First-principles data

According to r²SCAN, Au$_{4}$AgSb (Cmmm) has a density of states at the Fermi level with spin-orbit coupling of 0.33 per eV per atom.
According to r2SCAN+rVV10, Bi$_{4}$RhNiLa$_{2}$ (P-4m2) has a bare conduction-electron plasma energy E$_{p}$ of 4.18 eV, a smallest principal Drude plasma energy ħω_p of 2.33 eV, a lowest plasmon energy of 13.61 eV, a negative of the ratio of the real to the imaginary part of the permittivity at 633 nm of 0.24, a solar absorptance α$_{s}$ (opaque) of 41 % and a luminous transmittance of a 10 nm thick film of 39 %.
At the HSE level, K2Ca2Si2O7 (P-31m) shows a calculated band gap E$_{g}$ of 6.61 eV.
At the r²SCAN level, Cs$_{2}$AsF$_{8}$ (C2/m) shows a V/N of 22.3 Å³/atom.
At the r²SCAN level, Au$_{8}$Ag$_{4}$Si (Pmm2) shows a calculated band gap including spin-orbit coupling of 0.00 eV.
According to r2SCAN+rVV10, V$_{3}$Mn$_{2}$Te$_{8}$ (C2/m) has a calculated band gap E$_{g}$ of 0.00 eV.
At the r2SCAN + spin-orbit coupling level, ScY$_{3}$Rb$_{4}$S$_{8}$ (R-3m) shows a spin splitting of the valence band of 0.00 meV, a valence-band linear Rashba/Dresselhaus spin-splitting coefficient of 0.00 eV Å, an energy separation of the spin-split conduction bands of 0.00 meV and a SOC-induced spin-splitting parameter α (conduction band) of 0.00 eV Å.
At the r²SCAN level, Ba2Pd6AgSb (C2/m) shows a density of states at the Fermi level with spin-orbit coupling of 0.35 per eV per atom.